Relaxed structures from a DFT study of the reaction HCOOH* → CHOH* + O* on Mo(110) precovered with 4.5 N(CH3)2 per nm²

They can include metastable forms and reference structures, such as a clean host or a free molecule. Learned potentials proposed many of the starting structures, and made any amorphous part.

A slab (C10H30Mo64N5), relaxed in rev-vdW-DF2 with the first 32 atoms held:
109
Lattice="10.9074 0 0 -3.6358 10.2836 0 0 0 25" pbc="T T F"
Mo 0 0 6
Mo 2.727 0 6
Mo 5.454 0 6
Mo 8.181 0 6
Mo -0.909 2.571 6
Mo 1.818 2.571 6
Mo 4.545 2.571 6
Mo 7.272 2.571 6
Mo -1.818 5.142 6
Mo 0.909 5.142 6
Mo 3.636 5.142 6
Mo 6.363 5.142 6
Mo -2.727 7.713 6
Mo 0 7.713 6
Mo 2.727 7.713 6
Mo 5.454 7.713 6
Mo 0.909 1.285 8.226
Mo 3.636 1.285 8.226
Mo 6.363 1.285 8.226
Mo 9.089 1.285 8.226
Mo 0 3.856 8.226
Mo 2.727 3.856 8.226
Mo 5.454 3.856 8.226
Mo 8.181 3.856 8.226
Mo -0.909 6.427 8.226
Mo 1.818 6.427 8.226
Mo 4.545 6.427 8.226
Mo 7.272 6.427 8.226
Mo -1.818 8.998 8.226
Mo 0.909 8.998 8.226
Mo 3.636 8.998 8.226
Mo 6.363 8.998 8.226
Mo 1.799 2.581 10.442
Mo -1.797 5.132 10.447
Mo 0.924 5.134 10.437
Mo -0.006 7.731 10.447
Mo 2.718 7.717 10.447
Mo 4.529 2.588 10.476
Mo 7.237 2.608 10.483
Mo 9.964 2.6 10.47
Mo 3.662 5.113 10.472
Mo 6.399 5.105 10.491
Mo 5.43 7.729 10.467
Mo 8.154 7.74 10.481
Mo -3.617 10.267 10.457
Mo -0.894 10.275 10.452
Mo 1.831 10.273 10.455
Mo 4.573 10.253 10.482
Mo 0.879 1.291 12.52
Mo 3.655 1.25 12.536
Mo 9.08 1.304 12.531
Mo -0.917 6.447 12.528
Mo 1.824 6.45 12.535
Mo 4.57 6.417 12.533
Mo 7.271 6.408 12.54
Mo 6.38 1.273 12.552
Mo 0.929 8.994 12.61
Mo 0.017 3.826 12.671
Mo 2.677 3.877 12.656
Mo -1.802 8.958 12.683
Mo 3.631 9.047 12.701
Mo 5.379 3.869 12.93
Mo 8.191 3.87 12.935
Mo 6.38 9.001 12.897
N 3.683 3.661 14.536
N -1.051 4.13 14.526
N 4.835 8.86 14.508
N -2.95 9.197 14.506
H 0.778 1.078 14.641
N 6.768 3.714 14.605
H -1.015 6.313 14.62
H 3.986 1.518 14.703
H 4.847 6.721 14.699
H 6.518 1.587 14.818
H 8.553 0.628 14.981
H 3.076 5.645 15.005
H 6.757 5.777 15.053
H 7.981 7.159 15.053
H 9.851 2.109 15.15
C -0.791 5.397 15.218
C 0.873 0.153 15.256
C 3.547 2.389 15.251
C 4.673 7.641 15.297
C 6.749 2.493 15.415
H 2.488 2.188 15.474
C -0.817 3.101 15.548
C 3.211 4.674 15.497
H 0.264 5.47 15.539
C -2.782 8.141 15.512
C 4.72 9.953 15.476
C 6.753 4.813 15.575
H 1.875 0.168 15.723
H 3.66 7.591 15.737
H 7.712 2.321 15.918
H 0.243 3.096 15.875
H 2.23 4.372 15.912
H -1.764 8.172 15.949
H 3.703 9.992 15.916
H 0.116 0.269 16.057
H -1.431 5.512 16.116
H 5.412 7.588 16.122
H 4.086 2.401 16.219
H 5.978 2.562 16.201
H 5.849 4.771 16.209
H 7.628 4.76 16.247
H 7.401 8.267 16.342
H 5.44 9.818 16.308
H 3.904 4.79 16.354
H 9.476 3.294 16.451
